Simulation summary

| crystal | space group | method | result |
|---|---|---|---|
| cubic Ta4NaK3O12 | Im-3m, No. 229 | r²SCAN | density 6.96 g/cm³; energy above competing phases 7 meV/atom; cohesive energy 6.39 eV/atom |
| orthorhombic ZrTm2O5 | Cmcm, No. 63 | r²SCAN0 | density 7.13 g/cm³; energy above competing phases 43 meV/atom |
| orthorhombic Pd2Rh2SrBa4Ge4H5F | Imm2, No. 44 | r²SCAN | density 5.89 g/cm³; energy above competing phases 41 meV/atom; cohesive energy 3.98 eV/atom; states at Fermi level 0.33 per eV per atom |
| orthorhombic PdCa9 | Cmcm, No. 63 | r²SCAN | density 2.01 g/cm³; energy above competing phases 9 meV/atom; cohesive energy 2.45 eV/atom; states at Fermi level 0.95 per eV per atom |